| Compound | Method | Conduction band offset E<sub>c</sub>(Al0.9375Ga0.0625As0.625P0.375) − E<sub>c</sub>(Al0.0625In0.9375P) [eV] | Valence band offset E<sub>v</sub>(Al0.0625In0.9375P) − E<sub>v</sub>(Al0.9375Ga0.0625As0.625P0.375) [eV] | Computed E<sub>g</sub>(Al0.0625In0.9375P) [eV] | Computed E<sub>g</sub>(Al<sub>0.9375</sub>Ga<sub>0.0625</sub>As<sub>0.625</sub>P<sub>0.375</sub>) [eV] |
|---|---|---|---|---|---|
| Al<sub>0.0625</sub>In<sub>0.9375</sub>P/Al<sub>0.9375</sub>Ga<sub>0.0625</sub>As<sub>0.625</sub>P<sub>0.375</sub> heterojunction on a (001) GaAs substrate | HSE06+SOC | 0.088 | 0.263 | 1.576 | 1.927 |